ZnBaAsH (P4/nmm, no. 129) was studied in r2SCAN, where its formation energy equals -0.79 eV per atom.